DFT results

formula, symmetry, system, method, result
monoclinic NiGa₁₂O₁₉, C2/m, -, r2SCAN, volume 10.4 Å³/atom
TiW2Re, Pmma, -, r2SCAN, density 16.13 g/cm³; energy above competing phases 26 meV/atom; cohesive energy 7.29 eV/atom; states at Fermi level 0.41 per eV per atom
tetragonal Na₅Pr₄Ge₄O₁₆F, I4̄, -, r2SCAN, volume 14.0 Å³/atom
CsRbGa2O4, Pbca, -, r2SCAN+rVV10, formation energy -2.04 eV/atom
orthorhombic Cd₂SbI, Pna2₁, -, r2SCAN+rVV10, volume 37.0 Å³/atom
Tl2Zn3Te4, C2/c, temperature: 300, Boltzmann equation in r2SCAN, "mean lattice thermal conductivity at 300 K by the Boltzmann equation in r2SCAN 0.50 W/(m K); lattice thermal conductivity in its worst direction at 300 K by the Boltzmann equation in r2SCAN 0.47 W/(m K); ratio of the best direction's lattice thermal conductivity to the worst's at 300 K by the Boltzmann equation in r2SCAN 1.19; mean width of the phonons, as a share of their frequency, in r2SCAN at 300 K 4.8 %; share of the lattice thermal conductivity that is tunnelling between modes in r2SCAN at 300 K 27 %"
rhombohedral La₇Mo₇O₃₀(112̄0), R3̄, -, r2SCAN+U, surface energy 0.47 J/m2
cubic Zr₃NiAl₂N(100), Fd3̄m, spin polarisation off, PBEsol, surface energy 2.33 J/m2